Computed values

Calculations on a Na-for-Ge substitution in A15 Nb3Ge (site fraction 1/8) with DFT-PBEsol yield a ΔE_sub of 4.8 eV.
With PET-OMat-S (machine-learned potential), we obtain for a Te-for-Se substitution (site 6 of 6) in TiMo2Se6 (space group No. 156) (site fraction 1/24) (remark: doubtful: it includes the strain energy of another functional's geometry) a ΔE_sub of 0.6 eV.
Calculations on a Sb-for-Se substitution in Sn4SeTe3 (space group No. 13) (site fraction 1/4) with TM (remark: doubtful: it includes the strain energy of another functional's geometry) yield a ΔE_sub of 0.9 eV.
With DFT-r2SCAN, we obtain for an O-for-C substitution in Nb4ZnAlC2 (space group No. 187) (site fraction 1/8) a ΔE_sub of -1.4 eV.
Calculations on a Mg-for-Ca substitution (17-fold site) in CaSi3 (space group No. 139) (site fraction 1/16) with DFT-r2SCAN yield a ΔE_sub of 2.0 eV.
With DFT-r2SCAN, we obtain for a Hf-for-Zr substitution in ZrAuIn (space group No. 186) (site fraction 1/12) a ΔE_sub of 0.4 eV.
With DFT-r2SCAN, we obtain for a Co-for-Mg substitution in MgZr2N3 (space group No. 62) (site fraction 1/8) a ΔE_sub of 2.4 eV.
Calculations on a Zn-for-Al substitution (site 3 of 4) in GaAl2N2As (space group No. 156) (site fraction 1/16) with DFT-HSE06 (remark: doubtful: it includes the strain energy of another functional's geometry) yield a ΔE_sub of 0.8 eV.